Simulation summary

At the PW91 level, the (001) surface of tetragonal WSi2 [I4/mmm] (7.8 Å film) shows a DOS within ~0.2 eV of EF of 0.602 states/eV per atom.
According to PBEsol, the (11-20) surface of CoCu [P-6m2] (6.1 Å film) has a DOS within ~0.2 eV of EF of 1.122 states/eV per atom, a spin polarization ratio near the Fermi energy of -74.38 % and a largest on-site spin moment of 1.808 μB.